DFT results

DFT-r2SCAN gives the Y_Ba defect in BaNi3 in P63/mmc (substitution level 1/8) an average DOS within approximately ±0.4 eV of the Fermi level of 0.997 states/eV per atom.
DFT-HSE06 gives RhSbS in P213 a calculated VBM–CBM gap of 1.55 eV.